{"compound": "HfZr₂Ti₂N₅", "space_group": "Cm, no. 8", "system": "point defect O_N (next to 1 Hf, 1 Ti and 4 Zr), 1/15 substitution", "method": "MACE-MPA-0 (machine-learned potential)", "substitution energy [eV]": -1.64}
{"compound": "(010)-oriented SnSi₂CGe₂ surface", "space_group": "Imm2, no. 44", "system": "5.8 Å thin film", "method": "GGA-PBEsol", "mean distance to the nearest neighbour [Å]": 2.234, "distance between the film's outermost nuclei [Å]": 4.808, "shortest distance between two atoms [Å]": 1.910}
{"compound": "(101̄0)-oriented Ca₂PbF₆ surface", "space_group": "P3̄m1, no. 164", "system": "13.9 Å thin film", "method": "GGA-PBE", "surface energy [J/m2]": 0.51}
{"compound": "B3N2P", "space_group": "Cm", "system": "(010) surface, 8.0 Å film", "method": "MACE-MPA-0 (machine-learned potential)", "remark": "doubtful", "surface energy [J/m2]": 1.71}